isotropic Eliashberg theory in r²SCAN predicts that Nb4MoGaAl2 (I4/mcm) has an isotropic Eliashberg T_c of 0.7 K.

isotropic Eliashberg theory in r²SCAN gives orthorhombic Nb4CN2 (Cmmm) (spin-orbit: if heavy) an isotropic Eliashberg T_c of 8.8 K.

Eliashberg theory (on r²SCAN's linear response, with PBEsol's spin-orbit correction) gives trigonal ScGe3Te6 (P312) (spin-orbit: if heavy) an isotropic Eliashberg T_c of 1.9 K, a T_c (anisotropic Eliashberg, r2SCAN, any SOC correction included) of 2.1 K, a λ_e-ph of 0.63, a logarithmic average phonon frequency ω_log in r2SCAN, including any spin-orbit correction of 9.3 meV, a r2SCAN electronic specific heat coefficient γ, including any spin-orbit correction of 22.16 mJ/(mol K²) and a clean-limit λ_L (r2SCAN, SOC-corrected where applicable) of 132 nm.

isotropic Eliashberg theory in r²SCAN predicts that tetragonal MoTc2Ga (P4_2/mmc) (spin-orbit: if heavy) has an isotropic Eliashberg T_c of 2.0 K.